Calculated properties

Formula & Symmetry & Theory & Remark & Mixing energy relative to MnSn$_2$ and RuSn$_2$ in the I4/mcm structure [meV atom⁻¹] \\
\hline
Sn$_8$Ru$_3$Mn & P422 & GGA-PBEsol & doubtful: the cell and its end members may not have kept one structure & -2.856 \\